Simulation summary

r2SCAN meta-GGA gives ordered Hg₀.₄Zn₀.₆S (112̄0) (R3m) (7.8-Å-thick slab) a conduction band minimum below the vacuum level of 4.25 eV.